First-principles data

| formula | space group | method | result |
|---|---|---|---|
| monoclinic LiInP$_{2}$O$_{7}$ | P2$_{1}$ | r2SCAN meta-GGA | elastic constant (C46) -9.3 GPa |
| orthorhombic Pd$_{2}$Ge | Pnma | r2SCAN meta-GGA | elastic constant (C44) 49.3 GPa; elastic constant (C55) 30.9 GPa; elastic constant (C66) 82.5 GPa |